Calculated properties

PdAgSn4 [P4/mmm], (101) surface, 7.6 Å thin film
functional: DFT-PBEsol
remark: doubtful
average DOS within approximately ±0.2 eV of the Fermi level: 0.379 states/eV per atom

Zn2Pt16Si9 [P1], long dopant–dopant distance
functional: DFT-HSE06
remark: doubtful: it includes the strain energy of another functional's geometry
pair association energy (negative favors association): 0.655 eV

MgBi2O6 [P42/mnm], Li substituting for Bi, 1 in 8
functional: r2SCAN+rVV10
substitutional energy: 5.75 eV

AuAsS4 [P-1], neutral S vacancy (site 2 of 4), 36-atom cell, from the pure elements
functional: r2SCAN+rVV10
formation enthalpy: 1.22 eV

HfZrAuAg [P4mm], (110) surface, 7.3 Å film
functional: HSEsol
electron work function: 4.35 eV

Ge9Si [I-4]
functional: DFT-HSE06
calculated largest eigenvalue gap in the neighborhood of the Fermi level: 0.882 eV
calculated occupied-unoccupied gap: 0.882 eV

PbSnO3 [R-3], Sb substituting for Sn, 1 in 8
functional: r2SCAN+rVV10
remark: doubtful
substitutional energy: 2.24 eV

FeCo2Ni2 [R-3m], (10-11) surface, 8.5 Å thin film
functional: PBEsol+DMFT
max. long-lived d moment (PM state): 2.583 μB
maximum instantaneous local moment of a d shell: 2.792 μB